Simulation summary

- V16Nb17Ge15 in Cm: r2SCAN calculated density 7.78 g/cc, ΔE vs. competing phases 52 meV atom⁻¹, crystal binding energy relative to isolated atoms 5.50 eV/atom, DOS at the Fermi level 0.42 per eV per atom
- InZn2Cd9PTe11(10-10) in P3m1: r2SCAN γ_surf 0.38 J m⁻²
- Cr3Ge2O7Cl3 in R3m, (11-20) surface: r2SCAN+U+rVV10 γ_surf 0.99 J m⁻²
- Ge4Te5 in P-3m1: HSE06 theoretical bandgap energy 0.00 eV
- TlSr2La4Hf10Se6S20 in C2/m: r2SCAN cell volume per atom 25.4 A^3/atom
- Zr15Ba4N20 in P-1: r2SCAN enthalpy of formation -1.72 eV/atom
- ordered Li2Cd0.5Zn0.5In2Se2S3 in P21/m: r2SCAN magnetic moment 0.00 μ_B/atom
- high-pressure cubic palladium(II) fluoride(201): r2SCAN (remark: may be polar) γ_surf 0.97 J m⁻²
- Al10TaHf2NaSi in P4/nmm: r2SCAN ⟨γ⟩_Wulff 0.59 J m⁻², largest {hkl} Wulff area fraction 73 %, equilibrium morphology flatness 5.31, elongation of the Wulff shape 1, equilibrium morphology sphericity 0.60, 5 nm particle formation energy -0.221 eV/atom
- FeRuP in P-62m, (11-20) surface: r2SCAN γ_surf 2.00 J m⁻²
- SnGa3Rh4 in P4/mmm: PBEsol magnetic moment 0.00 μ_B/atom
- Re3CrN2 in Amm2, compare: mixture: LDA LDA equilibrium volume 10.54 A^3/atom, formation energy in the local density approximation -0.447 eV/atom, maximum atomic moment m_max within the LDA 0.00 μB